Task: estimate the optPBE-vdW result for Nb4GaC2P [P-6m2] (4.5 GPa).
Answer: optical reflectance for 589 nm light 51.87 %, RI at 589 nm 3.873, optical constant k at λ = 589 nm 2.905, RI at 193 nm 2.117 and optical constant k at λ = 193 nm 2.636

Q: What does r²SCAN give for Nb2Co3Zn2 [R-3m] (moments aligned ferromagnetically)?
A: The optical reflectance for 589 nm light is 49.32 %, the RI at 589 nm is 3.873, the optical constant k at λ = 589 nm is 2.612, the RI at 193 nm is 1.158 and the optical constant k at λ = 193 nm is 2.472.

Q: What does LDA give for Ti2TaAl3 [Cmmm] (uniaxial [100] strain of -3.6%)?
A: The optical reflectance for 589 nm light is 52.01 %, the RI at 589 nm is 3.196, the optical constant k at λ = 589 nm is 3.005, the RI at 193 nm is 1.726 and the optical constant k at λ = 193 nm is 2.907.

Q: What does TM give for Ag2HgSnS2Se2 [Cm]?
A: The optical reflectance for 589 nm light is 27.51 %, the RI at 589 nm is 2.901, the RI at 193 nm is 2.023 and the optical constant k at λ = 193 nm is 1.822.

Q: What does LAK give for HfTaSi2C4 [P3m1]?
A: The optical reflectance for 589 nm light is 26.38 %, the RI at 589 nm is 2.668, the optical constant k at λ = 589 nm is 1.020, the RI at 193 nm is 2.805 and the optical constant k at λ = 193 nm is 1.776.

Q: What does r²SCAN give for VNiGe [P-6m2] (applied [0001]–[1-100] shear of +4.5%)?
A: The optical reflectance for 589 nm light is 47.50 %, the RI at 589 nm is 3.567, the RI at 193 nm is 1.889 and the optical constant k at λ = 193 nm is 2.163.

Q: What does r²SCAN give for In5GeS4 [I4/m] (on the lattice of Sc5GeS4)?
A: The optical reflectance for 589 nm light is 31.42 %, the RI at 589 nm is 1.710, the optical constant k at λ = 589 nm is 1.621, the RI at 193 nm is 1.433 and the optical constant k at λ = 193 nm is 2.394.

Q: What does r²SCAN give for YFeGa [P4/nmm] (ε_biax = +2% in the (110) plane)?
A: The optical reflectance for 589 nm light is 47.38 %, the RI at 589 nm is 2.592, the RI at 193 nm is 1.518 and the optical constant k at λ = 193 nm is 1.883.

Task: estimate the GGA-PBEsol result for Ag2Ni [P-3m1] (remark: doubtful: two programs disagree under PBEsol).
Answer: optical reflectance for 589 nm light 62.25 % and optical constant k at λ = 589 nm 3.692

Q: What does GGA-PBEsol give for PdPtCu2O4 [P2/m] (-3% uniaxial deformation along [001], cell otherwise fixed)?
A: The optical reflectance for 589 nm light is 67.89 %, the RI at 589 nm is 1.210, the optical constant k at λ = 589 nm is 3.192, the RI at 193 nm is 1.169 and the optical constant k at λ = 193 nm is 1.204.

Task: estimate the r²SCAN result for La5CoSn [P4/mmm] (ε_biax = -2.4% in the (001) plane).
Answer: optical reflectance for 589 nm light 58.75 %, RI at 589 nm 2.706, optical constant k at λ = 589 nm 3.536, RI at 193 nm 0.851 and optical constant k at λ = 193 nm 2.100

Q: What does GGA-PBEsol give for Ca2ZnSn [Fm-3m] (at the lattice parameters of Ca2HgSn)?
A: The optical reflectance for 589 nm light is 51.78 %, the RI at 589 nm is 2.543, the optical constant k at λ = 589 nm is 2.923, the RI at 193 nm is 0.720 and the optical constant k at λ = 193 nm is 1.346.